Formula  Space group  Functional  Result  experiment
Bi25FeO39  R3  r2SCAN+U shifted to the HSE06 gap  refractive index at long wavelengths 2.36; electronic permittivity 5.59; refractive index at 589 nm 2.48; birefringence at long wavelengths 0.005; birefringence at 589 nm 0.007; Abbe number 16  -
CuMgO2  I41/amd  r2SCAN shifted to the HSE06 gap  refractive index at long wavelengths 2.31; electronic permittivity 5.31; refractive index at 589 nm 2.49; birefringence at long wavelengths 0.677; birefringence at 589 nm 0.882; Abbe number 8.0  -
LiNa5Cl6  C2/m, monoclinic  r2SCAN shifted to the HSE06 gap  refractive index at long wavelengths 1.60; electronic permittivity 2.56; refractive index at 589 nm 1.62; birefringence at long wavelengths 0.000; birefringence at 589 nm 0.000; Abbe number 49  -
OF2  Pnma, orthorhombic  r2SCAN+rVV10 shifted to the HSE06 gap  refractive index at long wavelengths 1.43; electronic permittivity 2.05; refractive index at 589 nm 1.44; birefringence at long wavelengths 0.331; birefringence at 589 nm 0.342; Abbe number 71  -
NpTl3K2S6  C2/m, monoclinic  r2SCAN+rVV10 shifted to the HSE06 gap  refractive index at long wavelengths 2.70; electronic permittivity 7.28; refractive index at 589 nm 3.42; birefringence at long wavelengths 0.371; birefringence at 589 nm 0.873; onset of direct absorption at 1 per μm 2.17 eV  -
NaEuC2O6  Pmc21, orthorhombic  r2SCAN shifted to the HSE06 gap  refractive index at long wavelengths 1.90; electronic permittivity 3.60; refractive index at 589 nm 2.35; birefringence at long wavelengths 0.348; birefringence at 589 nm 0.669; onset of direct absorption at 1 per μm 2.27 eV  -
NaPbF3  R3c  r2SCAN shifted to the HSE06 gap  refractive index at long wavelengths 1.66; electronic permittivity 2.77; refractive index at 589 nm 1.69; birefringence at long wavelengths 0.005; birefringence at 589 nm 0.005; Abbe number 35  -
CdSe  P42/mnm  r2SCAN+rVV10 shifted to the HSE06 gap  refractive index at long wavelengths 2.42; electronic permittivity 5.84; refractive index at 589 nm 2.65; birefringence at long wavelengths 0.043; birefringence at 589 nm 0.069; onset of direct absorption at 1 per μm 1.71 eV  CdSe (P63mc): electronic permittivity = 6.2, size of the birefringence = 0.0195 (single crystal, at 2600 nm); CdSe (hexagonal, 6mm, P63mc): refractive index = 2.54 (at 1150 nm, uniaxial)
PbGa2Se2S2  Cccm  r2SCAN+rVV10 shifted to the HSE06 gap  refractive index at long wavelengths 2.72; electronic permittivity 7.41; refractive index at 589 nm 2.96; birefringence at long wavelengths 0.035; birefringence at 589 nm 0.055; Abbe number 9.1  -
NiKPO4  Pna21, orthorhombic  r2SCAN+U shifted to the HSE06 gap  refractive index at long wavelengths 1.62; electronic permittivity 2.61; refractive index at 589 nm 1.63; birefringence at long wavelengths 0.031; birefringence at 589 nm 0.035; Abbe number 52  -
Be2LaLiH8  P-3, trigonal  r2SCAN shifted to the HSE06 gap  refractive index at long wavelengths 1.95; electronic permittivity 3.81; refractive index at 589 nm 2.02; birefringence at long wavelengths 0.004; birefringence at 589 nm 0.014; Abbe number 20  -
V2Sb(PO4)3  C2/c  r2SCAN+U shifted to the HSE06 gap  refractive index at long wavelengths 1.83; electronic permittivity 3.36; refractive index at 589 nm 1.87; birefringence at long wavelengths 0.116; birefringence at 589 nm 0.125; Abbe number 26  -